Computed values

an interstitial O2 molecule in amorphous Ga-Zn oxide (Ga:Zn = 1:1) by DFT (r2SCAN) (remark: a learned potential made the glass; not checked against measurements, and a related check on crystals missed) → SD of ε(0/-2) over sites next to voids 0.11 eV, SD of ε(0/-1) over sites next to voids 0.23 eV, SD of ε(-1/-2) over sites next to voids 0.28 eV